{"formula": "tetragonal TiZr2Hf2N5", "sg": "I4mm, tetragonal", "xc": "PBEsol", "lowest optical phonon frequency at Γ (imaginary shown as negative) [1/cm]": 101.4}
{"formula": "orthorhombic ordered InP0.5As0.5", "sg": "Pmm2, orthorhombic", "case": "neutral indium antisite on the phosphorus site (site 2 of 3), supercell size: 32 atoms", "xc": "r2SCAN", "remark": "doubtful: the moment doesn't fit the electron count, so bands are partly filled on this k-mesh", "total magnetic moment per cell [μB]": 1.781, "highest spin moment of any atom [μB]": 0.275}
{"formula": "tetragonal NiCaPN", "sg": "P4/nmm, tetragonal", "xc": "PET-OMat-S (machine-learned potential)", "remark": "without LO-TO splitting", "highest-frequency Γ mode without LO–TO splitting [1/cm]": 950}
{"formula": "Ga4Al2As3P3", "sg": "C2", "xc": "PET-OMAD-S (machine-learned potential)", "G_Hill [GPa]": 40.07, "E_Hill [GPa]": 101.5, "largest normal-mode wavenumber at the simulation cell's Brillouin-zone center [1/cm]": 420.8, "ΔH_mix relative to Ga2AlP3 (I-4m2) and Ga2AlAs3 (I-4m2) [meV/atom]": 2.460, "νH": 0.267, "calculated Vickers hardness (empirical relation) [GPa]": 6.051}
{"formula": "orthorhombic GaIr2Hf", "sg": "Fmmm, orthorhombic", "xc": "PBEsol", "volume [Å^3/atom]": 15.4}
{"formula": "BaLa2Se3", "sg": "P-3m1", "case": "neutral Ba-on-La antisite, 24-atom cell", "xc": "r2SCAN", "DOS near EF (about ±0.4 eV) [states/eV per atom]": 0.408}
{"formula": "hexagonal Fe6Ge2P", "sg": "P-62m, hexagonal", "xc": "HSE06", "remark": "doubtful: it includes the strain energy of another functional's geometry", "formation energy per atom [eV per atom]": -0.03}
{"formula": "Y5Hf3N8", "sg": "R-3m", "case": "neutral N vacancy (next to 3 Hf and 3 Y), 32-atom cell, from the pure elements", "xc": "PET-MAD-S 1.6 (machine-learned potential)", "defect formation enthalpy ΔHf [eV]": 4.49}
{"formula": "tetragonal CuIrCa2N", "sg": "P4/mmm, tetragonal", "case": "neutral copper self-interstitial, supercell size: 30 atoms", "xc": "r2SCAN+SOC", "DOS near EF (about ±0.4 eV) [states/eV per atom]": 0.347}
{"formula": "cotunnite-type MnF2", "sg": "Pnma", "case": "(001) surface, 10.3 Å film", "xc": "HSE06", "remark": "not the ground state", "E_vac − E_CBM [eV]": 3.08}
{"formula": "tetragonal AlCo6Ti", "sg": "P4/mmm, tetragonal", "case": "neutral cobalt vacancy (next to 8 Co and 4 Ti), supercell size: 32 atoms", "xc": "PBEsol", "mean outward displacement of first-shell atoms from the defect site [Å]": -0.016, "maximum atomic displacement in the host lattice [Å]": 0.098}
{"formula": "hexagonal LiKS(11-20) slab", "sg": "P6_3/mmc, hexagonal", "case": "8.3 Å slab", "xc": "r2SCAN", "E_vac − E_CBM [eV]": 1.40}
{"formula": "tetragonal Pt7Hf(100) slab", "sg": "I4/mmm, tetragonal", "case": "9.9 Å slab", "xc": "r2SCAN+SOC", "work function φ [eV]": 5.16}
{"formula": "tetragonal RhW", "sg": "P4/mmm, tetragonal", "xc": "PBEsol", "volume [Å^3/atom]": 14.5}
{"formula": "orthorhombic CaSr7Sb2As2", "sg": "Imma, orthorhombic", "case": "pair in the far arrangement", "xc": "r2SCAN+SOC", "DOS near EF (about ±0.4 eV) [states/eV per atom]": 0.453}
{"formula": "monoclinic Nb2Zr3N5", "sg": "C2/m, monoclinic", "xc": "PBEsol", "DOS near EF (about ±0.2 eV) [states/eV per atom]": 0.346}